Calculated properties

According to r2SCAN shifted to the HSE06 gap, willemite (zinc orthosilicate) has a direct absorption onset at α = 1 μm⁻¹ of 5.17 eV, a theoretical E_onset − Eg of 0.33 eV, a direct absorption onset at α = 10 μm⁻¹ of 6.05 eV, a direct absorption coefficient at 589 nm of 0.00 per μm and a theoretical maximum power conversion efficiency of a 0.5 μm thick solar cell from direct absorption of 0.0 %. According to r2SCAN shifted to the HSE06 gap, CsZP in R-3c has a direct absorption onset at α = 1 μm⁻¹ of 6.50 eV, a theoretical E_onset − Eg of 0.12 eV, a direct absorption onset at α = 10 μm⁻¹ of 6.59 eV, a direct absorption coefficient at 589 nm of 0.00 per μm and a theoretical maximum power conversion efficiency of a 0.5 μm thick solar cell from direct absorption of 0.0 %. According to r2SCAN+U shifted to the HSE06 gap, Sr4NiRe2O12 in R-3m has a direct absorption onset at α = 1 μm⁻¹ of 3.19 eV, a theoretical E_onset − Eg of 0.05 eV, a direct absorption onset at α = 10 μm⁻¹ of 3.37 eV, a direct absorption coefficient at 589 nm of 0.00 per μm and a theoretical maximum power conversion efficiency of a 0.5 μm thick solar cell from direct absorption of 2.9 %. At the r2SCAN+U shifted to the HSE06 gap level, WBaF5 in C2/c shows a direct absorption onset at α = 1 μm⁻¹ of 4.75 eV, a theoretical E_onset − Eg of 1.69 eV, a direct absorption onset at α = 10 μm⁻¹ of 8.22 eV, a direct absorption coefficient at 589 nm of 0.00 per μm and a theoretical maximum power conversion efficiency of a 0.5 μm thick solar cell from direct absorption of 0.0 %. At the r2SCAN+rVV10 shifted to the HSE06 gap level, C20H16Br2 in P-1 shows a direct absorption onset at α = 1 μm⁻¹ of 4.07 eV, a theoretical E_onset − Eg of 0.18 eV, a direct absorption onset at α = 10 μm⁻¹ of 4.09 eV, a direct absorption coefficient at 589 nm of 0.00 per μm and a theoretical maximum power conversion efficiency of a 0.5 μm thick solar cell from direct absorption of 0.0 %. According to r2SCAN+U+rVV10 shifted to the HSE06 gap, TiZnCsCl6 in C2 has a direct absorption onset at α = 1 μm⁻¹ of 2.86 eV, a theoretical E_onset − Eg of 0.03 eV, a direct absorption onset at α = 10 μm⁻¹ of 4.82 eV, a direct absorption coefficient at 589 nm of 0.00 per μm and a theoretical maximum power conversion efficiency of a 0.5 μm thick solar cell from direct absorption of 1.4 %. At the r2SCAN+U shifted to the HSE06 gap level, Cr5O12 in Pbcn shows a direct absorption onset at α = 1 μm⁻¹ of 3.16 eV, a theoretical E_onset − Eg of 0.05 eV, a direct absorption onset at α = 10 μm⁻¹ of 3.32 eV, a direct absorption coefficient at 589 nm of 0.00 per μm and a theoretical maximum power conversion efficiency of a 0.5 μm thick solar cell from direct absorption of 3.1 %. At the r2SCAN shifted to the HSE06 gap level, NbSrRbO4 in P2_1/m shows a direct absorption onset at α = 1 μm⁻¹ of 5.97 eV, a theoretical E_onset − Eg of 0.35 eV, a direct absorption onset at α = 10 μm⁻¹ of 6.63 eV, a direct absorption coefficient at 589 nm of 0.00 per μm and a theoretical maximum power conversion efficiency of a 0.5 μm thick solar cell from direct absorption of 0.0 %. According to r2SCAN shifted to the HSE06 gap, cadmium orthoarsenate in P-1 has a direct absorption onset at α = 1 μm⁻¹ of 3.84 eV, a theoretical E_onset − Eg of 0.53 eV, a direct absorption onset at α = 10 μm⁻¹ of 4.85 eV, a direct absorption coefficient at 589 nm of 0.00 per μm and a theoretical maximum power conversion efficiency of a 0.5 μm thick solar cell from direct absorption of 0.3 %. At the r2SCAN+rVV10 shifted to the HSE06 gap level, HPO3 in P2_1/c shows a direct absorption onset at α = 1 μm⁻¹ of 7.56 eV, a theoretical E_onset − Eg of 0.11 eV, a direct absorption onset at α = 10 μm⁻¹ of 9.41 eV, a direct absorption coefficient at 589 nm of 0.00 per μm and a theoretical maximum power conversion efficiency of a 0.5 μm thick solar cell from direct absorption of 0.0 %. At the r2SCAN+rVV10 shifted to the HSE06 gap level, C10H22N4O10 in C2 shows a direct absorption onset at α = 1 μm⁻¹ of 4.50 eV, a theoretical E_onset − Eg of 0.06 eV, a direct absorption onset at α = 10 μm⁻¹ of 4.51 eV, a direct absorption coefficient at 589 nm of 0.00 per μm and a theoretical maximum power conversion efficiency of a 0.5 μm thick solar cell from direct absorption of 0.0 %. At the r2SCAN+rVV10 shifted to the HSE06 gap level, Zn2(O2)F4 in C2/m shows a direct absorption onset at α = 1 μm⁻¹ of 4.80 eV, a theoretical E_onset − Eg of 0.19 eV, a direct absorption onset at α = 10 μm⁻¹ of 5.13 eV, a direct absorption coefficient at 589 nm of 0.00 per μm and a theoretical maximum power conversion efficiency of a 0.5 μm thick solar cell from direct absorption of 0.0 %.